Task: estimate the r2SCAN+rVV10 result for the (312) surface of Rb5Gd2Sc3O10 [Cmcm].
Answer: surface formation energy 0.9 J m-2

Q: What does r2SCAN meta-GGA give for Ta6Au7C4 [R3m]?
A: The ΔHf is -0.4 eV/atom.

Q: What does DFT (PBEsol) give for the (001) surface of Ni4ZnGa3Pb [P4/nmm] (spin-unpolarized)?
A: The workfunction is 4.0 eV.

Task: estimate the r2SCAN meta-GGA result for GaSiAs [Imm2].
Answer: energy above the convex hull of competing phases 26 meV/atom

Q: What does r2SCAN meta-GGA give for Fe2Co4NiAl3 [R-3m]?
A: The density is 7.03 g cm⁻³, the cohesion energy is 4.81 eV/atom and the N(EF) is 0.172 per eV per atom.

Task: estimate the HSE06 hybrid DFT result for La12BiNb3O28 [P1].
Answer: total magnetic moment per atom 0.0 Bohr magnetons per atom

Task: estimate the revTPSS result for Ti2ZnN [Cmcm].
Answer: ΔHf -1.1 eV/atom

Task: estimate the r2SCAN meta-GGA result for the (110) surface of K2DyReO6 [Fm-3m].
Answer: surface formation energy 1.1 J m-2

Q: What does r2SCAN meta-GGA give for a neutral Tl vacancy in TlYW2O8 [I-4] (Tl-rich)?
A: The E_form is 1.4 eV.

Task: estimate the RPBE result for the (110) surface of quadruple perovskite CeCu3Mn4O12 (slab: large).
Answer: RPBE adsorption energy of H -1.32 eV, RPBE adsorption energy of Cl -0.15 eV and DFT-RPBE ΔΔE_ads(H − Cl) -1.18 eV

Task: estimate the r2SCAN meta-GGA result for the (110) surface of TeSe2 [C2].
Answer: surface formation energy 0.1 J m-2

Q: What does r2SCAN meta-GGA give for Co4Ge3As [R3]?
A: The density is 8.93 g cm⁻³, the energy above the convex hull of competing phases is 178 meV/atom, the cohesion energy is 4.14 eV/atom and the N(EF) is 0.46 per eV per atom.